{"compound": "Si_2O≡Si dangling bond near the Si(001)/HfO₂ interface", "system": "0.4 Å into the Si from interface 1, the upper (001) face of Si against HfO2, total charge 0, reaction: Si• + H2O → Si-OH + H", "method": "r²SCAN+rVV10", "remark": "one path at one site in one model; the released atom ends up bonded, not free; HSE06 and r2SCAN have different tops; not checked against measurements", "energy of the transition state relative to the neutral dangling bond alone and H2O in the gas [eV]": 0.70}